Ti$_{5}$YN$_{4}$ (#12)
functional: DFT-r2SCAN
modulus of rigidity (G): 121 GPa
Young's modulus (Y): 301 GPa

NiInSb (F-43m)
functional: r2SCAN+rVV10
modulus of rigidity (G): 39 GPa
Young's modulus (Y): 103 GPa

Fe$_{17}$Gd$_{2}$C$_{3}$ (#166)
functional: DFT-r2SCAN
modulus of rigidity (G): 82 GPa
Young's modulus (Y): 208 GPa

BiInTi$_{6}$ (#38)
functional: DFT-r2SCAN
modulus of rigidity (G): 41 GPa
Young's modulus (Y): 107 GPa

GaCa$_{3}$N$_{3}$ (#176)
functional: r2SCAN+rVV10
modulus of rigidity (G): 59 GPa
Young's modulus (Y): 145 GPa

NaGa(SeO4)2 (C2/m)
functional: r2SCAN+rVV10
modulus of rigidity (G): 35 GPa
Young's modulus (Y): 86 GPa

Cr$_{5}$Si (#164)
functional: DFT-r2SCAN
modulus of rigidity (G): 114 GPa
Young's modulus (Y): 258 GPa

Cd$_{4}$Se$_{3}$S (#31)
functional: DFT-r2SCAN
modulus of rigidity (G): 15 GPa
Young's modulus (Y): 42 GPa